DFT results

Heusler Co2TiSn [Fm-3m] by r²SCAN -> ρ 8.50 g/cc, energy relative to the most stable decomposition products -68 meV/atom, crystal binding energy relative to isolated atoms 4.72 eV atom⁻¹, density of states at the Fermi level 0.21 per eV per atom [measured: density = 8.49 g/cm³ (AlCu2Mn type, X-ray density)]